DFT results

## sphalerite zinc telluride, gap: own, wavelength: 248, period: 100, width: 30, height: 150
r2SCAN with the gap of VASP's r2SCAN, with independent particles results
index of refraction of the film at 248 nm: 3.02
thin-film extinction coefficient (k) at λ = 248 nm: 3.01

## V3SbO10 (space group P1), gap: HSE06, wavelength: 248, period: 100, width: 27, height: 150
r2SCAN+rVV10 with the gap of HSE06, with independent particles results
index of refraction of the film at 248 nm: 2.73
thin-film extinction coefficient (k) at λ = 248 nm: 1.75

## SrLa7Ni4Se8S8 (space group Cm), gap: HSE06, wavelength: 248, period: 100, width: 30, height: 150
PBEsol, with independent particles results
index of refraction of the film at 248 nm: 2.60
thin-film extinction coefficient (k) at λ = 248 nm: 2.07

## nickel palladium platinum oxide Ni2PdPtO6 (space group R3), gap: G0W0, wavelength: 248, period: 100, width: 30, height: 150
r2SCAN+U with the gap of VASP's G₀W₀@r2SCAN, with independent particles results
index of refraction of the film at 248 nm: 2.60
thin-film extinction coefficient (k) at λ = 248 nm: 1.85

## LiZr3TaN6 (space group C2), gap: HSE06, wavelength: 248, period: 100, width: 30, height: 150
PBEsol with the gap of HSE06, with independent particles results
index of refraction of the film at 248 nm: 2.83
thin-film extinction coefficient (k) at λ = 248 nm: 1.84

## Li4Ag2PoTe2 (space group P-3m1), gap: G0W0, wavelength: 248, period: 100, width: 30, height: 150
r2SCAN+D4 with the gap of G₀W₀@r2SCAN, with independent particles results
index of refraction of the film at 248 nm: 2.88
thin-film extinction coefficient (k) at λ = 248 nm: 1.64

## BaBi3O4SeI (space group P4/nmm), gap: own, wavelength: 248, period: 100, width: 30, height: 150
r2SCAN with the gap of VASP's r2SCAN, with independent particles results
index of refraction of the film at 248 nm: 2.49
thin-film extinction coefficient (k) at λ = 248 nm: 1.82

## lithium beryllium tin telluride Li2BeSnTe4 (space group I-4), gap: own, wavelength: 248, period: 100, width: 30, height: 150
r2SCAN+rVV10, with independent particles results
index of refraction of the film at 248 nm: 2.65
thin-film extinction coefficient (k) at λ = 248 nm: 1.77

## copper cobalt aluminum oxide Cu4Co3AlO8 (space group R-3m), gap: HSE06, wavelength: 248, period: 100, width: 28, height: 150
r2SCAN+U with the gap of HSE06, with independent particles results
index of refraction of the film at 248 nm: 2.78
thin-film extinction coefficient (k) at λ = 248 nm: 1.62

## Ba2Bi6O8Se3 (space group P-4m2), gap: HSE06, wavelength: 248, period: 100, width: 30, height: 150
r2SCAN with the gap of HSE06, with independent particles results
index of refraction of the film at 248 nm: 2.24
thin-film extinction coefficient (k) at λ = 248 nm: 1.75

## LiY3Se4 (space group I4/mmm), gap: HSE06, wavelength: 248, period: 100, width: 30, height: 150
r2SCAN, with independent particles results
index of refraction of the film at 248 nm: 2.84
thin-film extinction coefficient (k) at λ = 248 nm: 1.40